DFT results

PBE+D3(BJ) predicts that Hf₂SSeTe₂ in Cm (-3% biaxial strain in the (100) plane) has a longest distance from Hf to its first shell of neighbours of 2.868 Å and a strain normal to the (100) plane of 1.327 %.

GGA-PBEsol gives HfTiV2O8 in Pm (-1% biaxial strain in the (001) plane) a longest distance from Hf to its first shell of neighbours of 2.096 Å.

GGA-PBEsol predicts that hafnium zirconium niobium oxide (HfZr₂NbO₈) in Pmm2 has a longest distance from Hf to its first shell of neighbours of 2.060 Å.

r²SCAN gives Hf₃Zr₃N₄O₆ in Cm (+3% uniaxial strain along [010]) a longest distance from Hf to its first shell of neighbours of 2.270 Å and a mean transverse strain of -0.897 %.

GGA-PBEsol predicts that hafnium titanium oxide (HfTi₃O₈) in C2/m (+2% biaxial strain in the (100) plane) has a longest distance from Hf to its first shell of neighbours of 2.083 Å and a strain normal to the (100) plane of -2.573 %.